Calculated properties

compound, space group, case, theory, formation energy E_f [eV]
HfZrO4, P-4m2, "neutral Hf vacancy, 24-atom cell, from the pure elements", MACE-MPA-0 (machine-learned potential), 15.88
ZnTe, F-43m, "neutral F interstitial, 32-atom cell, from the pure elements", SevenNet-l3i5 (machine-learned potential), -1.84